DFT results

Hf4AgZnAl6 (C2/m), +4.5% shear strain between [010] and [100] by PBEsol -> computed band gap 0.00 eV
AlBNAs (P-6m2) by LDA (remark: doubtful) -> elastic constant C44 9.02 GPa, Poisson's ratio (Hill average) 0.243
La2AsF2Cl (P4mm) by GW (G0W0@PBE) -> computed band gap 0.83 eV
NbTiSi2 (Cmmm), (001) biaxial strain, ε = -2.4% by PBE -> density of states within about 0.2 eV of the Fermi level 0.548 states/eV per atom, energy relative to the unstrained cell 10.60 meV/atom, mean in-plane stress, positive in tension -4.430 GPa
GaBP2 (P-4m2) by PBEsol -> volume 15.5 Å³ per atom
hexagonal MgB2 by PBEsol -> lowest optical phonon at the zone centre (negative if imaginary) 341.9 cm⁻¹
AgCoY2 (P4/mmm) by optB88-vdW -> density of states within about 0.2 eV of the Fermi level 0.809 states/eV per atom, mean Fermi velocity 3.963 10⁵ m/s, spin polarisation near the Fermi level -3.11 %, largest spin moment on one atom 0.614 μB
SnSiO4 (Cmmm), +1.5% biaxial strain in the (001) plane by PBEsol -> lowest optical phonon at the zone centre (negative if imaginary) 144.4 cm⁻¹, mean electronic relative permittivity 4.148
Nb3ZrHfCN4 (Imm2), (001) biaxial strain, ε = -3% by PET-OMAD-S (machine-learned potential) -> energy relative to the unstrained cell 31.25 meV/atom, mean in-plane stress, positive in tension -15.54 GPa
TaBaNO2 (P4/mmm) by TPSS -> volume 13.9 Å³ per atom
LaCd2SbO6 (R-3) by PBEsol -> electron effective mass 0.33 electron masses
CdGeAs2 (Aem2) by SCAN (remark: doubtful: it includes the strain energy of another functional's geometry) -> formation energy -0.08 eV per atom; vs measured: CdGeAs2 (I-42d): formation enthalpy -64.8 kJ/mol